| compound | method | remark | result |
|---|---|---|---|
| F-43m BN(110) on Pa-3 SrN2O6(110) | r2SCAN+rVV10 with HSE06 band edges | - | valence offset (film less substrate) 2.70 eV; conduction offset (film less substrate) 2.71 eV |
| CdZnTe2(100) [P-4m2] [zincblende (110)]/InGaSb2(112) [P-4m2] [zincblende (110)], fit 3 | r2SCAN+rVV10 with HSE06 band edges | not checked against measurements | valence offset (film less substrate) -0.76 eV; conduction offset (film less substrate) 0.65 eV |
| Ti5Sn3/InAlAs2(001) Schottky junction | r2SCAN with HSE06 band edges | this method failed its lab check | electron barrier 0.43 eV; hole barrier 0.93 eV |
| HfRh3/Si(110) Schottky junction | DFT-r2SCAN | - | interface energy -0.90 J/m² |